First-principles data

| Compound | Space group | Functional | Remark | Average electron effective mass [m0] |
|---|---|---|---|---|
| ordered Sc0.6Ga0.4N | C2/m, #12 | LDA | - | 0.39 |
| AuCuBr2 | P-4m2 | PBE+D3(BJ) | doubtful: the gap is so narrow that the bands may be inverted | 0.13 |
| ordered Sn0.5Si0.5O2 | F-43m, #216 | AM05 | - | 0.48 |
| Al2YInN4 | P-42m, #111 | GGA-PBEsol | - | 0.21 |